## bare Co(0001), surface Co atom (bonded to 9 Co, and to O and Cl of the adsorbate; 0.2 Å above the adsorbate-free surface's top heavy atom) beside intact adsorbed MoOCl4, coverage 1.19 per nm²
r²SCAN ΔSCF on r²SCAN+rVV10 geometries results
remark: its lab check passed, but had no case like this; at best metastable, as a reacted form is lower; about the mean of a spin-split line
core-level Co 2p3/2 binding-energy shift (relative to the substrate's own line): -0.11 eV
initial-state part of the Co 2p3/2 shift (relative to the substrate's own line): -0.17 eV
final-state (screening) part of the Co 2p3/2 shift (relative to the substrate's own line): 0.06 eV